{"compound": "CaMnH₃", "space_group": "Pm-3m", "method": "r2SCAN", "mass per unit volume [g/cm3]": 3.32, "energy relative to competing phases [meV/atom]": 145, "atomisation energy per atom [eV/atom]": 2.79, "D(EF) [per eV per atom]": 0.46}
{"compound": "Na2SnO3", "space_group": "C2/m", "method": "r2SCAN", "mass per unit volume [g/cm3]": 4.90, "energy relative to competing phases [meV/atom]": -107, "atomisation energy per atom [eV/atom]": 4.25}
{"compound": "Li8Sr2Ga9", "space_group": "R-3m", "method": "r2SCAN", "mass per unit volume [g/cm3]": 4.10, "energy relative to competing phases [meV/atom]": 92, "atomisation energy per atom [eV/atom]": 2.53, "D(EF) [per eV per atom]": 0.30}
{"compound": "Mg₃Zr₂Cl₂F₁₂", "space_group": "C2/m", "method": "r2SCAN", "mass per unit volume [g/cm3]": 2.83, "energy relative to competing phases [meV/atom]": 36, "atomisation energy per atom [eV/atom]": 5.22}
{"compound": "CaAuP", "space_group": "P6₃/mmc", "method": "PBEsol", "mass per unit volume [g/cm3]": 7.33, "D(EF) [per eV per atom]": 0.118}
{"compound": "As₄S₇", "space_group": "Cm", "method": "r2SCAN+D4", "mass per unit volume [g/cm3]": 2.76, "energy relative to competing phases [meV/atom]": 190}
{"compound": "K₃CuO₃", "space_group": "Cmcm", "method": "r2SCAN", "mass per unit volume [g/cm3]": 2.88, "energy relative to competing phases [meV/atom]": 34, "atomisation energy per atom [eV/atom]": 3.31}
{"compound": "PbPtS₃", "space_group": "Pnma", "method": "r2SCAN+rVV10", "mass per unit volume [g/cm3]": 8.00, "energy relative to competing phases [meV/atom]": 28, "atomisation energy per atom [eV/atom]": 4.20}
{"compound": "thallium(I) arsenate", "space_group": "P6₃", "method": "PBE", "mass per unit volume [g/cm3]": 6.32, "atomisation energy per atom [eV/atom]": 3.76}
{"compound": "LiMnSb", "space_group": "P4₂22", "method": "r2SCAN", "mass per unit volume [g/cm3]": 4.55, "atomisation energy per atom [eV/atom]": 2.92}
{"compound": "AgAsO3", "space_group": "R-3", "method": "r2SCAN", "mass per unit volume [g/cm3]": 6.43, "energy relative to competing phases [meV/atom]": -23, "atomisation energy per atom [eV/atom]": 3.84}
{"compound": "SrAg₂O₄", "space_group": "I4₁/a", "method": "r2SCAN", "mass per unit volume [g/cm3]": 6.34, "energy relative to competing phases [meV/atom]": -64, "atomisation energy per atom [eV/atom]": 3.81}
{"compound": "gallium oxybromide", "space_group": "Pca2₁", "method": "r2SCAN+rVV10", "mass per unit volume [g/cm3]": 4.34, "energy relative to competing phases [meV/atom]": 5, "atomisation energy per atom [eV/atom]": 4.05}
{"compound": "Tb₂Pt₃AuGe₂", "space_group": "P2₁", "system": "NM calculation", "method": "PBE", "mass per unit volume [g/cm3]": 13.56, "D(EF) [per eV per atom]": 0.46}
{"compound": "K5Co2F12", "space_group": "P-1", "method": "r2SCAN+U", "mass per unit volume [g/cm3]": 3.07, "energy relative to competing phases [meV/atom]": 8}
{"compound": "Ho₂NiPt₆", "space_group": "R-3m", "method": "r2SCAN", "mass per unit volume [g/cm3]": 16.52, "energy relative to competing phases [meV/atom]": 67, "D(EF) [per eV per atom]": 0.58}
{"compound": "Cu2WO6", "space_group": "P42/mnm", "method": "r2SCAN", "mass per unit volume [g/cm3]": 7.36, "energy relative to competing phases [meV/atom]": 109, "atomisation energy per atom [eV/atom]": 4.91}
{"compound": "hafnium trifluoride", "space_group": "P6₃/mcm", "method": "r2SCAN+rVV10", "mass per unit volume [g/cm3]": 6.92, "energy relative to competing phases [meV/atom]": 545, "atomisation energy per atom [eV/atom]": 5.65, "D(EF) [per eV per atom]": 0.04}
{"compound": "AlPO4", "space_group": "C2", "method": "r2SCAN", "mass per unit volume [g/cm3]": 1.96, "energy relative to competing phases [meV/atom]": 21, "atomisation energy per atom [eV/atom]": 5.90, "observed": "AlPO4 (berlinite, P3121): density 2.618 g/cm³ (calculated from X-ray cell)"}
{"compound": "antifluorite rubidium telluride", "method": "r2SCAN", "mass per unit volume [g/cm3]": 3.17, "atomisation energy per atom [eV/atom]": 2.46, "observed": "Rb2Te (phase not stated): density 3.62 g/cm³ (pycnometric)"}
{"compound": "NaLiGd₂O₄", "space_group": "P2/c", "method": "r2SCAN", "mass per unit volume [g/cm3]": 6.14, "energy relative to competing phases [meV/atom]": 22, "atomisation energy per atom [eV/atom]": 5.75}
{"compound": "K2O", "space_group": "P-62m", "method": "r2SCAN", "mass per unit volume [g/cm3]": 2.68, "atomisation energy per atom [eV/atom]": 2.64, "observed": "K2O (Fm-3m): cohesive energy 189.2 kcal/mol (atomization energy per formula unit); K2O (cubic, Fm-3m): density 2.35 g/cm³ (298 K)"}
{"compound": "Mn₂Mo₂O₇F₂", "space_group": "Imm2", "method": "r2SCAN+U+rVV10", "mass per unit volume [g/cm3]": 4.32, "energy relative to competing phases [meV/atom]": 93}
{"compound": "NiSn₂", "space_group": "Pa-3", "method": "PBE", "mass per unit volume [g/cm3]": 7.64, "atomisation energy per atom [eV/atom]": 3.75, "D(EF) [per eV per atom]": 0.56}